First-principles data

[SevenNet-0 (machine-learned potential)] Co₃Ru₄Cu₅ (P3m1, trigonal): cell volume per atom = 13 Å^3/atom
[DFT-HSE06] CsCaSbCl₆ (P312, trigonal), under biaxial strain of +1% in the (0001) plane: strain along the (0001) plane normal = -1.404 %